formula  system  functional  remark  result
amorphous Ta2O5 with 4.7 OH per nm²  reaction MoCl5 → MoCl4* + Cl* at a full inhibitor layer of butanethiol (bound by BuSH + OH* → C4H9S* + H2O; 3.1 per nm²), 1.27 nm² cell  r²SCAN+rVV10  an unconfirmed saddle; one patch of a glass that a learned potential made; the slab has a lower form  Bader net atomic charge of the reacting Ta at the saddle point 2.95 e; Bader net atomic charge of the reacting O at the saddle point -1.24 e; Bader net atomic charge of the reacting Mo at the saddle point 1.80 e; Bader net atomic charge of the reacting Cl at the saddle point -0.65 e
bare cubic TaN(100), distorted  reaction H2 → H* + H* (on the surface's metal atoms), 1.54 nm² cell  r²SCAN+rVV10  a structure isn't fully relaxed; the ideal slab's distortion is peculiar to this cell  Bader net atomic charge of the reacting Ta at the saddle point 1.81 e
hydroxylated (101) surface of α-cristobalite SiO₂, 4.9 OH nm⁻², all single silanols  reaction O-TaCl4* + BH3 → O-TaHCl3* + BH2Cl (ligand swap with a co-reactant; following O-H* + TaCl5 → O-TaCl4* + HCl; the grafted Ta is bonded to one O and one OH of the surface), 1.63 nm² cell  r²SCAN+rVV10  the saddle may be that of another motion  Bader net atomic charge on the reacting Ta atom, transition state 2.58 e; Bader net atomic charge on the reacting Cl atom, transition state -0.72 e; Bader net atomic charge on the reacting B atom, transition state 1.99 e; Bader net atomic charge on the reacting H atom, transition state -0.38 e
clean Mo(110)  reaction TaCl5 → TaCl4* + Cl* at a full inhibitor layer of butanethiol (bound by BuSH → C4H9S* + ½ H2; 5.9 per nm²), less one molecule per cell,, 1.54 nm² cell  r²SCAN+rVV10  -  Bader net atomic charge of the reacting Ta at the saddle point 1.54 e; Bader net atomic charge of the reacting Cl at the saddle point -0.60 e
clean W(110)  reaction TaCl5 → TaCl4* + Cl* at a full inhibitor layer of butanethiol (bound by BuSH → C4H9* + S* + ½ H2; 2.7 per nm²), less one molecule per cell,, 1.48 nm² cell  r²SCAN+rVV10  an unconfirmed saddle; the inhibitors move aside, over an unknown barrier  Bader net atomic charge of the reacting Ta at the saddle point 1.55 e; Bader net atomic charge of the reacting Cl at the saddle point -0.61 e